formula	space group	case	method	remark	result
sinoite (Si2N2O)	-	V_N center, most stable geometry for each charge state	HSE06	the same atoms are lower as another defect; the supercell may bias an open shell's anisotropy; not checked against measurements	formation energy relative to the unstrained crystal at -1.5% hydrostatic volume strain, defect charge 0 -54 meV; formation energy relative to the unstrained crystal at +1.5% hydrostatic volume strain, defect charge 0 48 meV; change in defect formation energy at +2% biaxial strain in the (001) plane for charge state 0 -135 meV; change in defect formation energy at -1% strain under uniaxial stress along [100], charge state 0 -11 meV; change in defect formation energy at +1% strain under uniaxial stress along [100], charge state 0 1 meV
zinc blende SiGe	-	V_Si–V_Ge complex, ordered phase of the alloy, minimum-energy defect configuration at each q	HSE06	the spin is unsure; not checked against measurements	formation enthalpy change ΔHf of the defect (q = -2, EF = E_VBM) at -1.5% hydrostatic volumetric strain -239 meV; formation enthalpy change ΔHf of the defect (q = -2, EF = E_VBM) at +1.5% hydrostatic volumetric strain 193 meV; ΔEf at +2% biaxial strain in the (001) plane, lowest-energy defect orientation, q = -2, EF = E_VBM -105 meV; change in defect formation energy at -1% strain under uniaxial stress along [110] for charge state -2, most favorable orientation, Fermi level at the VBM -275 meV; change in defect formation energy at +1% strain under uniaxial stress along [110] for charge state -2, most favorable orientation, Fermi level at the VBM -29 meV
beta-Ga2O3	C2/m	Cl on O's site, in its lowest form at each charge	HSE06	not checked against measurements	formation enthalpy change ΔHf of the defect (q = +1, EF = E_VBM) at -1.5% hydrostatic volumetric strain 166 meV; formation enthalpy change ΔHf of the defect (q = +1, EF = E_VBM) at +1.5% hydrostatic volumetric strain -162 meV; formation energy at -2% (001) biaxial strain relative to the unstrained crystal, charge state +1, Fermi level at the valence band maximum 224 meV; formation energy at +2% (001) biaxial strain relative to the unstrained crystal, charge state +1, Fermi level at the valence band maximum -94 meV; change in defect formation energy at -1% strain under uniaxial stress along [100], charge state +1, Fermi level at the VBM 5 meV; change in defect formation energy at +1% strain under uniaxial stress along [100], charge state +1, Fermi level at the VBM -4 meV
alpha-quartz GeO2	-	H_i–V_O complex, most stable geometry for each charge state	HSE06	not checked against measurements	formation enthalpy change ΔHf of the defect (q = -1, EF = E_VBM) at -1.5% hydrostatic volumetric strain -42 meV; formation enthalpy change ΔHf of the defect (q = -1, EF = E_VBM) at +1.5% hydrostatic volumetric strain 44 meV; formation energy at -2% (001) biaxial strain relative to the unstrained crystal, charge state -1, Fermi level at the valence band maximum -54 meV; formation energy at +2% (001) biaxial strain relative to the unstrained crystal, charge state -1, Fermi level at the valence band maximum 47 meV; change in defect formation energy at -1% strain under uniaxial stress along [100] for charge state -1, most favorable orientation, Fermi level at the VBM -13 meV; change in defect formation energy at +1% strain under uniaxial stress along [100] for charge state -1, most favorable orientation, Fermi level at the VBM -11 meV
rutile SnO2	P42/mnm, No. 136	O_i center, most stable geometry for each charge state	HSE06	not checked against measurements	formation energy relative to the unstrained crystal at -1.5% hydrostatic volume strain, defect charge 0 119 meV; formation energy relative to the unstrained crystal at +1.5% hydrostatic volume strain, defect charge 0 -118 meV; change in defect formation energy at -2% biaxial strain in the (001) plane for charge state 0 108 meV; change in defect formation energy at +2% biaxial strain in the (001) plane for charge state 0 -101 meV; change in defect formation energy at -1% strain under uniaxial stress along [100] for charge state 0, most favorable orientation 11 meV; change in defect formation energy at +1% strain under uniaxial stress along [100] for charge state 0, most favorable orientation -11 meV
alpha-Al2O3	-	Nb_Al center, most stable geometry for each charge state	HSE06	the supercell may bias an open shell's anisotropy; not checked against measurements	formation energy relative to the unstrained crystal at -1.5% hydrostatic volume strain, defect charge 0 257 meV; formation energy relative to the unstrained crystal at +1.5% hydrostatic volume strain, defect charge 0 -249 meV; change in defect formation energy at -2% biaxial strain in the (001) plane for charge state 0 572 meV; change in defect formation energy at +2% biaxial strain in the (001) plane for charge state 0 -556 meV; change in defect formation energy at -1% strain under uniaxial stress along [100] for charge state 0, most favorable orientation 98 meV; change in defect formation energy at +1% strain under uniaxial stress along [100] for charge state 0, most favorable orientation -100 meV
bixbyite Y2O3	-	N_O center, most stable geometry for each charge state	HSE06	the supercell may bias an open shell's anisotropy; not checked against measurements	formation enthalpy change ΔHf of the defect (q = +2, EF = E_VBM) at -1.5% hydrostatic volumetric strain 76 meV; formation enthalpy change ΔHf of the defect (q = +2, EF = E_VBM) at +1.5% hydrostatic volumetric strain -80 meV; ΔEf at -2% biaxial strain in the (001) plane, lowest-energy defect orientation, q = +2, EF = E_VBM -86 meV; ΔEf at +2% biaxial strain in the (001) plane, lowest-energy defect orientation, q = +2, EF = E_VBM -148 meV; change in defect formation energy at -1% strain under uniaxial stress along [110] for charge state +2, most favorable orientation, Fermi level at the VBM -45 meV; change in defect formation energy at +1% strain under uniaxial stress along [110] for charge state +2, most favorable orientation, Fermi level at the VBM -45 meV
monoclinic ZrO2	P21/c, No. 14	V_O–Mg_Zr complex, most stable geometry for each charge state	HSE06	the supercell may bias an open shell's anisotropy; a doubtful electronic state; not checked against measurements	formation enthalpy change ΔHf of the defect (q = -1, EF = E_VBM) at -1.5% hydrostatic volumetric strain -18 meV; formation enthalpy change ΔHf of the defect (q = -1, EF = E_VBM) at +1.5% hydrostatic volumetric strain 36 meV; formation energy at -2% (001) biaxial strain relative to the unstrained crystal, charge state -1, Fermi level at the valence band maximum 40 meV; formation energy at +2% (001) biaxial strain relative to the unstrained crystal, charge state -1, Fermi level at the valence band maximum -42 meV; change in defect formation energy at -1% strain under uniaxial stress along [100], charge state -1, Fermi level at the VBM 42 meV; change in defect formation energy at +1% strain under uniaxial stress along [100], charge state -1, Fermi level at the VBM -40 meV
InGaZnO4	P2/m	Li on Zn's site next to interstitial F, with its cations ordered, in its lowest form at each charge	HSE06	the pair may not be bound; not checked against measurements	formation enthalpy change ΔHf of the defect (q = -2, EF = E_VBM) at -1.5% hydrostatic volumetric strain 77 meV; formation enthalpy change ΔHf of the defect (q = -2, EF = E_VBM) at +1.5% hydrostatic volumetric strain -100 meV; formation energy at -2% (001) biaxial strain relative to the unstrained crystal, charge state -2, Fermi level at the valence band maximum 461 meV; formation energy at +2% (001) biaxial strain relative to the unstrained crystal, charge state -2, Fermi level at the valence band maximum -548 meV; change in defect formation energy at -1% strain under uniaxial stress along [100], charge state -2, Fermi level at the VBM 59 meV; change in defect formation energy at +1% strain under uniaxial stress along [100], charge state -2, Fermi level at the VBM -61 meV
fluorite CaF2	-	H_i–O_F complex, most stable geometry for each charge state	HSE06	the supercell may bias an open shell's anisotropy; not checked against measurements	formation enthalpy change ΔHf of the defect (q = +1, EF = E_VBM) at -1.5% hydrostatic volumetric strain 61 meV; formation enthalpy change ΔHf of the defect (q = +1, EF = E_VBM) at +1.5% hydrostatic volumetric strain -61 meV; ΔEf at -2% biaxial strain in the (001) plane, lowest-energy defect orientation, q = +1, EF = E_VBM 87 meV; ΔEf at +2% biaxial strain in the (001) plane, lowest-energy defect orientation, q = +1, EF = E_VBM -79 meV; change in defect formation energy at -1% strain under uniaxial stress along [110] for charge state +1, most favorable orientation, Fermi level at the VBM -11 meV; change in defect formation energy at +1% strain under uniaxial stress along [110] for charge state +1, most favorable orientation, Fermi level at the VBM -40 meV
hcp Ru	P63/mmc	Pt on Ru's site	PBEsol	this method missed its lab check	change in defect formation energy at -1.5% volumetric strain under hydrostatic deformation 50 meV; change in defect formation energy at +1.5% volumetric strain under hydrostatic deformation -48 meV; strain-induced change in formation energy, (001) biaxial strain of -2% 83 meV; strain-induced change in formation energy, (001) biaxial strain of +2% -72 meV; change in defect formation energy at -1% strain under uniaxial stress along [100] 14 meV; change in defect formation energy at +1% strain under uniaxial stress along [100] -14 meV
B2 RuAl	Pm-3m	Hf on Al's site	PBEsol	not checked against measurements	change in defect formation energy at -1.5% volumetric strain under hydrostatic deformation 154 meV; change in defect formation energy at +1.5% volumetric strain under hydrostatic deformation -146 meV; strain-induced change in formation energy, (001) biaxial strain of -2% 236 meV; strain-induced change in formation energy, (001) biaxial strain of +2% -181 meV; change in defect formation energy at -1% strain under uniaxial stress along [100] 38 meV; change in defect formation energy at +1% strain under uniaxial stress along [100] -33 meV